Simulation summary

Sc2MgTe4 (space group R-3m) | PET-MAD-S 1.6+D3(BJ) (machine-learned potential) | average volume per atom: 28.8 Å³ per atom